{"compound": "As3P", "space_group": "R-3m", "system": "(10-11) surface, 16.2 Å film", "method": "PET-OMAD-S (machine-learned potential)", "surface energy per unit area [J/m²]": 0.3}
{"compound": "silver cobalt oxide AgCoO2", "space_group": "R-3m, no. 166", "system": "(11-20)-oriented surface, 8.5 Å thin film", "method": "PET-OMAD-S (machine-learned potential)", "surface energy per unit area [J/m²]": 1.5}